compound & symmetry & case & method & net moment [μB/atom] \\
\hline
MnTiTe$_4$ & P-3m1 & +3% biaxial strain parallel to (0001) & HSE12s & 0.54 \\